Simulation summary

formula; space group; case; method; remark; result; measured
magnesium germanium nitride; P3m1; point defect In_Ge, 1 of 9 replaced; PBE; -; "unit-cell parameter a 3.260 angstrom; lattice parameter c 5.454 angstrom; average distance from the dopant atom to the nearest neighboring atom 2.064 angstrom; volumetric strain based on volume per atom 1.653 %"; -
In3GaAl2Sb6; Cm; point defect V_Sb× (site 6 of 6), supercell size: 36 atoms, reference: pure elements; r2SCAN; doubtful: it includes the strain energy of another functional's geometry; energy of formation 3.3 eV; -
Bi2Sb4Se6Te3; C2/m; sheet, 2 ML; PBE+D3(BJ); -; electron affinity (EA) 4.7 eV; -
β-iron monoboride; Pnma; (001) surface, film thickness 8.0 Å; PW91; -; work function 4.8 eV; FeB (Pnma): work function = 3.6 eV
In5GaTe3Se3; Cm; sheet, 2 layers; r²SCAN+D3(BJ); doubtful; electron affinity (EA) 4.1 eV; -
Bi2TeSe2; C2/m; sheet, 1 monolayer; PBE+D4; -; E_form -0.2 eV per atom; -
Zn5S2Se2Te; Imm2; -; PBEsol; -; bulk modulus 66 GPa; -
WZ aluminium arsenide; -; (10-10) surface, film thickness 10.5 Å; LDA; doubtful: it includes the strain energy of another functional's geometry; surface energy 0.8 J m⁻²; -
manganese aluminium boride MAB phase; -; point defect Ni_Mn, 1 of 10 replaced; PBE; -; "electronic density of states near the Fermi level (within about 0.4 eV) 0.564 states/eV per atom; spin polarisation of the electronic states near the Fermi level 7.64 %; total spin moment per cell 1.535 μ_B; largest local magnetic moment (spin contribution) 0.458 μ_B"; -
HfSiGeN4; Cm; -; PBEsol; -; "mean Ge–neighbor distance (3 nearest neighbors) 1.975 angstrom; mean Si–neighbor distance (3 nearest neighbors) 1.807 angstrom"; -
WGeSi; P4/mmm; -; PET-OMat-S (machine-learned potential); -; average volume per atom 15 A^3/atom; -
SrZrO2; R3m; (11-20) surface, film thickness 5.4 Å; MACE-MPA-0 (machine-learned potential); -; surface energy 0.5 J m⁻²; -